a 5-atom In cluster on bare β-Si3N4(0001) (lowest heaped or upright form) was studied in r²SCAN+rVV10 (remark: the heaped form may be barely stable, or a saddle; the surface is metastable, as it has a lower form), where its shortest In-In bond length in the cluster equals 2.80 angstrom, its shortest adsorbate–N(surface) distance equals 2.19 angstrom, its Q_Bader of the cluster equals 2.40 e, its net spin magnetization of the cluster by Hirshfeld partitioning equals 0.5 Bohr magnetons and its adhesion energy relative to the free cluster frozen in its supported geometry (positive = bound) equals 10.21 eV. Within DD-PBE0 on HSE06 geometries, a complex of S replacing O and Sn replacing Si in α-quartz silica (charge +1, spin 1/2, about C1 symmetry, nucleus: Sn with 3 O at 1.88 to 1.91 Å and 1 S at 2.45 Å, part of the defect, 2.45 Å from the atom with the most spin) (remark: the isotropic part lacks core polarization) is found to have an isotropic ¹¹⁹Sn hyperfine coupling constant A_iso of 172 MHz and an anisotropic ¹¹⁹Sn hyperfine coupling constant b (A∥ = a + 2b) of 11.2 MHz. Cleavage along a (100) plane doped with Sn at Fe sites in Fe (iron) (Im-3m) (Γ_Sn = 3.22 nm⁻² (1 per 4 primitive 2D cells), cell charge q = 0, cleaved between atomic planes spaced by 1.39 Å) was studied in r²SCAN+rVV10 on rescaled PBEsol geometries (remark: not checked against measurements), where its relaxed cleavage energy (sum over both faces) equals 4.50 J/m2. Within rev-vdW-DF2, Mg_6 on clean GaAs(110) (lowest-energy isomer identified, without surface reaction) (remark: the same calculation in r2SCAN+rVV10 missed its lab check; the flat form isn't level) is found to have a per-atom dissociation energy of the supported cluster into isolated adatoms of 0.04 eV, an adatom detachment energy (one atom, final state an isolated adatom) of 0.00 eV, a formation energy per metal atom (reference: bulk metal) of 0.04 eV, a cluster binding energy per atom with respect to atoms in vacuum (> 0 if bound) of 1.33 eV and an energy to split into supported clusters of 3 and 3 atoms of 0.21 eV. Within hybrid DFT (HSE06), B on Al's site next to Si on Al's site in wurtzite AlN (P63mc) (charge 0, spin 1/2, about C1 symmetry) is found to have an integrated spin density summed over all Al sites of 0.27 electrons, an integrated spin density summed over all B sites of 0.47 electrons, an integrated spin density summed over all N sites of 0.25 electrons and an integrated spin density summed over all Si sites of 0.00 electrons. the gas-phase oxidative addition Rh(EtCp)(CO) + CH3CH2I → Rh(C2H5)(EtCp)I(CO) was studied in transition-state theory with Eckart tunneling on PBE0-D3(BJ)//ωB97X-D3(BJ) (remark: the same calculation in ωB97M-V missed its lab check on rates; overstated, as the saddle lies below the reactants; may be far slower at low pressure; backside and radical paths weren't searched), where its log10 k_HPL at 100 °C (k in cm³/molecule/s) equals -12.2, its log10 k_HPL at 200 °C (k in cm³/molecule/s) equals -13.0, its log10 k_HPL at 300 °C (k in cm³/molecule/s) equals -13.4 and its log10 k_HPL at 400 °C (k in cm³/molecule/s) equals -13.8. Within rev-vdW-DF2, the reaction SiH3CH3* → SiH2CH3* + H* on Si-terminated CoSi2(111) precovered with 16.1 Si per nm² (1.12 nm² cell) (remark: this method missed its lab check on clean surfaces' barriers; it binds differently on the clean surface) is found to have a difference in gas-referenced transition-state energy between the covered and clean surfaces (covered − clean) of 0.22 eV. Within DFT (r2SCAN), an O atom (bonded to 1 Ga and 2 Zn; 3.12 Å from the defect) (the higher in coupling of 2 such) at interstitial H (charge -1; as H on metal; nearest metals Zn at 1.7 Å, Zn at 1.7 Å, Zn at 3.1 Å, Zn at 3.1 Å and Zn at 3.3 Å) in non-crystalline In–Ga–Zn oxide with [In]:[Ga]:[Zn] = 1:3:6 (remark: such values missed their lab check; a learned potential made the glass; usually not the lowest form at this charge) is found to have a ¹⁷O quadrupole coupling constant (C_Q) of 4.97 MHz and a quadrupole asymmetry parameter η of 0.31. an Pd atom inserted into amorphous HfO2 (charge q = 0, average of all cells) was studied in r²SCAN+rVV10 on r²SCAN geometries (remark: not checked against measurements; a learned potential made the glass; may be too low, as a lower state was found), where its barrier to diffuse 10 Å from its lowest-energy site equals 2.46 eV. Within rev-vdW-DF2, the band of the Al-O stretch of OH bonded to two Al (the higher in wavenumber of 2 such; 3 modes per cell) at the reacting site after the step O-H* + Hf(MeCp)2Me(OMe) → O-Hf(MeCp)2(OMe)* + CH4 on OH-terminated α-Al2O3(0001) with 15.3 bridging OH nm⁻² (1.4 nm² surface cell) (remark: not checked against measurements; the product may have lower forms) is found to have an IR intensity per cell with the field normal to the surface of 130 km/mol. the aqueous cleavage of the Si-O bond of Si(OH)3-OCH3 (a cluster model of deposited SiO2) by water (helped by H3PO4) (associative pathway, 3 additional explicit waters, etchant concentration 1 mol/L) was studied in ωB97M-V/SMD//B3LYP-D4 (remark: this method missed its lab check), where its Gibbs free energy of association of the separated reactants into the reactant complex at 25 °C equals 24.2 kJ/mol, its G_rel of the Si–O bond-forming, H-transfer transition state TS1 (25 °C, zero at separated reactants) equals 69.4 kJ/mol, its free energy of the adduct intermediate relative to the isolated reactants at 25 °C equals 64.7 kJ/mol and its ΔG of the product complex vs. separated reactants (25 °C) equals 16.7 kJ/mol. Within hybrid DFT (HSE06), a Si dangling bond (backed by three Si) near the interface of HfSiO4 on Si(001) (0.6 Å into the Si from interface 1, the upper (001) face of Si against HfSiO4, total charge 0, reaction: Si• + HF → Si-F + H) (remark: one path at one site in one model; the released atom ends up bonded, not free; the climb out of an intermediate well exceeds this barrier; more than one step, with one saddle converged; not checked against measurements) is found to have an E_a,rev of 0.44 eV. vacancy-compensated Y-doped HfO2 in the antipolar Pbca structure, 6.25% Y on cation sites, 1.56% V_O on O sites (Hf30Y2O63 SQS supercell, one configuration, matched to the polar phase's (111) plane at -2% biaxial strain, own lowest-energy orientation) was studied in r²SCAN+rVV10, where its crystal volume per cation-sublattice site equals 32.59 Å^3 and its (σ_xx + σ_yy)/2 with z along the plane normal, tensile positive equals -8.1 GPa. Within r²SCAN+rVV10, In replacing Cd in ordered Mg0.75Cd0.25Te (P-43m) (alloy with an ordered atomic arrangement) (remark: this charge state isn't settled) is found to have a closest indium–tellurium distance, charge state +1 of 2.80 angstrom, an indium displacement from the lattice site in the +1 charge state of 0.00 angstrom, a closest indium–tellurium distance, charge state 0 of 2.97 angstrom, an indium displacement from the lattice site in the 0 charge state of 0.02 angstrom, a closest indium–tellurium distance, charge state -1 of 3.00 angstrom and an indium displacement from the lattice site in the -1 charge state of 1.87 angstrom. Within ωB97M-V//ωB97X-D3(BJ), gas-phase ligand exchange between VOCl3 and SiH(CH3)3 to form VH(O)Cl2 and SiCl(CH3)3 (remark: not checked against measurements) is found to have a molar reaction enthalpy Δ_rH at T = 298 K of 3.3 kJ/mol, a ΔG_r at 1 bar and 100 °C of -1.9 kJ/mol, a ΔG_r at 1 bar and 200 °C of -3.4 kJ/mol, a ΔG_r at 1 bar and 300 °C of -5.0 kJ/mol and a ΔG_r at 1 bar and 400 °C of -6.6 kJ/mol. Within HISS, a complex of S replacing O and an O vacancy in monoclinic hafnia (O sites: CN = 3 to Hf, d_avg = 2.08 Å, and CN = 3 to Hf, d_avg = 2.08 Å, M = 1 μB (q = +3), 0 μB (q = +2), metastable at q = +2) (remark: it has rearranged away from the named sites; one charge is never the lowest (negative U); such values missed their lab check) is found to have an E_em for electron capture at q = +3 (vertical, if radiative) of 3.60 eV and a vertical optical ionization energy, electron to the conduction band, initial charge state +2 of 6.12 eV. dissociation of adsorbed SiH2I2 into SiHI2* and H* on Si-terminated NiSi2(111) bearing 5.2 CH2CHCH2 per nm² (supercell area of 1.15 nm²) was studied in optB88-vdW//rev-vdW-DF2 (remark: the same calculation in rev-vdW-DF2 missed its lab check on clean surfaces' barriers; the layer has a lower arrangement that the search missed; the surface itself rearranges; the search may have missed a lower arrangement of the layer; the barrier may be too low, as DFT didn't follow the whole path), where its E_TS − E(gas-phase reactant) equals 0.62 eV. Dissolved Ga in WSi2 (I4/mmm) (rich limits set by the pure elements or spontaneous vacancies, ignoring other compounds) was studied in RPBE on r²SCAN geometries (remark: not checked against measurements; may not be converged with the cell's size; a lower, disordered structure isn't counted; this route is in doubt), where its equilibrium E_a for interstitial diffusion from the ground-state site, W-rich equals 6.71 eV and its equilibrium E_a for interstitial diffusion from the ground-state site, Si-rich equals 6.25 eV. Within r²SCAN+rVV10, the band of the O-H stretch of weakly hydrogen-bonded OH bonded to Hf and two La (one mode per cell) at the reacting site after the step O-HfCl3* + H2O → O-HfCl2(OH)* + HCl (earlier: HfCl4 binds at O-H and loses Cl as HCl) on hydroxylated (0001) face of La2O3 in the hexagonal phase with an areal density of 10.0 OH per nm² (1.2 nm² surface cell) (remark: such values missed their lab check in r2SCAN+rVV10; one of several forms of this termination; the product may have lower forms) is found to have a harmonic normal-mode frequency of 3710 1/cm and a harmonic wavenumber after deuteration (H → D) of 2699 1/cm. Within r²SCAN on HSE06 geometries, Bi replacing In in cubic indium(III) oxide (defect charge +1, S = 1/2, In position (6 × O, d_avg = 2.19 Å), ~C2 point symmetry) is found to have an integrated spin density summed over all Bi sites of 0.18 electrons, an integrated spin density summed over all In sites of 0.02 electrons and an integrated spin density summed over all O sites of 0.80 electrons. Y replacing Zr in ordered Hf0.5Zr0.5O2 (Pc) (polar orthorhombic phase, Hf and Zr in alternate (001) planes, charge +1, spin 1, about C1 symmetry, nucleus: O with 2 Zr at 2.07 to 2.15 Å and 1 Hf at 2.16 Å, 2.58 Å from the atom with the most spin) was studied in PBEsol on HSE06 geometries (remark: a lower, rearranged state exists; the sign means little, as η is near 1), where its ¹⁷O NQCC equals 1.14 MHz. Vacancy-mediated vanadium diffusion in RuAl (ruthenium aluminide) (Pm-3m) (substitutional on the Al site, paired with V_Al) was studied in DFT (r2SCAN) (remark: not checked against measurements; a lower, disordered structure isn't counted; the vacancy wasn't relaxed in its final electronic state; in the lowest pair an atom of Ru has filled the Al vacancy and left its own site empty), where its E_b(solute–vacancy), with E_b > 0 for attraction equals 0.00 eV. Within r²SCAN+rVV10//rev-vdW-DF2, the reaction SiH2I2* → SiH2I* + I* on Si-terminated IrSi(011) (axes b < a < c) precovered with 8.9 Cl per nm² (1.57 nm² cell) (remark: not checked against measurements; it may split as it lands) is found to have a Δ_rE for separately adsorbed species of -1.59 eV. the gas-phase oxidative addition of CH3OH to the rhodium complex Rh(hfac)(CO)2, yielding RhH(CH3O)(hfac)(CO)2 (hfac: hexafluoroacetylacetonate) was studied in ωB97X-D3(BJ) (remark: a species has a lower, rearranged form), where its ΔS of reaction at 1 bar and 298 K equals -165.8 J/(mol K) and its change in zero-point energy on reaction equals -0.8 kJ/mol. Interstitial Ir in MoN (Pnma) was studied in RPBE on r²SCAN geometries (remark: not checked against measurements; the perfect host can distort, which makes this less sure), where its E_sol(Ir) vs. bulk Ir equals 7.71 eV. Within DFT (PBEsol), randomly placed Ca atoms on Si sites in CaSi (Cmcm) (6.2 per 100 lattice sites, or 12% of the Si sites) (remark: many defects may have changed form on relaxing) is found to have a mass density of 2.34 g cm⁻³ and a (V − V_perfect)/V_perfect at equal number of lattice sites (uncertainty ≥ 0.5 pp) of 7.2 %. Ag replacing Si in zinc-blende Si0.5Ge0.5 (ordered alloy, total magnetic moment 2 μB for q = +1 and 1 μB for q = 0) was studied in DD-r²SCAN (remark: the spin is unsure; such values missed their lab check), where its E_em for electron capture at q = +1 (vertical, if radiative) equals 0.90 eV, its vertical optical ionization energy, electron to the conduction band, initial charge state 0 equals 0.98 eV, its vertical transition energy for radiative hole capture, initial charge state 0 equals 0.12 eV and its vertical photoionisation energy for hole release from charge state +1 equals 0.19 eV. Tc replacing Zr in baddeleyite (zirconium dioxide) (charge +1, spin 1, about C1 symmetry, nucleus: O with 1 Tc at 1.92 Å and 2 Zr at 2.16 to 2.23 Å, 1.92 Å from the atom with the most spin) was studied in hybrid DFT (HSE06), where its ¹⁷O A-tensor eigenvalue of smallest magnitude equals -2.09 MHz, its ¹⁷O HFC principal value A_ii (second largest in magnitude) equals 3.18 MHz, its largest-magnitude principal value of the ¹⁷O hyperfine tensor equals -15.6 MHz and its core spin-polarisation contribution to A_iso(¹⁷O) equals 4.43 MHz. An O vacancy (charge 0; 5.9 Å into the monoclinic HfO2 from the interface; nearest its centre are Hf at 2.0 Å, Hf at 2.0 Å and Hf at 2.1 Å) in a stack of monoclinic HfO2(001)/amorphous SiO2 stack was studied in PBEsol on HSE06 geometries (remark: atoms' shifts narrowly missed their lab check; one small model of the interface), where its initial-state ΔBE(O 1s) due to the defect (avg. of 3 atoms, 2.9 Å from defect center) equals 0.02 eV, its O 1s ΔBE due to the defect (initial state, single atom, r = 3.0 Å from the defect centre) equals -0.01 eV, its O 1s ΔBE due to the defect (initial state, single atom, r = 3.4 Å from the defect centre) equals 0.01 eV, its O 1s ΔBE due to the defect (initial state, single atom, r = 3.5 Å from the defect centre) equals -0.03 eV, its initial-state Hf 4f BE shift due to the defect for the atom with the lower of 2 distinct values 3.6 Å from its center equals -0.01 eV and its defect-induced Hf 4f XPS binding energy shift in the initial-state approximation for the one atom of the higher-valued of 2 types located 3.6 Å from the center of the defect equals 0.05 eV. An O atom (bonded to 3 Ga; 3.39 Å from the defect) at an O vacancy (charge 0; the missing O was bonded to 4 Ga; nearest metals Ga at 1.9 Å, Ga at 1.9 Å, Ga at 2.4 Å, Ga at 2.8 Å and Ga at 3.1 Å) in indium gallium oxide (amorphous, 1 In per 5 Ga) was studied in HSE06 on r²SCAN geometries (remark: such values missed their lab check; a learned potential made the glass; includes a lasting rearrangement of the glass), where its ¹⁷O quadrupole coupling constant (C_Q) equals 3.36 MHz. A Mo atom (bonded to 4 N, and to 3 Mo of the surface) of intact adsorbed Mo(NMe2)4 on bare Mo(110) (coverage 0.89 per nm²) was studied in PBEsol ΔSCF on r²SCAN+rVV10 geometries (remark: its lab check passed, but had no case like this; partly dissociated, with a bond stretched by over 18%; less sure for a transition metal in a compound), where its Mo 3d5/2 binding energy (referenced to the Fermi level, calibrated to one measured line) equals 228.22 eV and its Mo 3d5/2 binding energy shift relative to the substrate peak equals 0.33 eV. the gas-phase ion-pair formation e⁻ + CoCp(SMe2) → CoCp⁻ + Me2S⁺ + e⁻ was studied in PBE0-D3(BJ)//ωB97X-D3(BJ) (remark: not checked against measurements; a structure keeps a stray imaginary mode), where its thermochemical reaction threshold ΔE(0 K) equals 9.10 eV.